Calculated properties

O interstitial at the vacancy-type Frank partial in cubic Si (Fd-3m) (Burgers vector 1/3⟨111⟩, line along ⟨110⟩, fault plane (111), core structure: 5/7 ring, with every atom fourfold, one defect per 15.4 Å of line) was studied in dielectric-dependent r2SCAN hybrid on r2SCAN geometries (remark: the same calculation in r2SCAN missed its lab check), where its segregation energy to the dislocation for charge state 0, sign chosen so that positive means attraction equals 1.45 eV.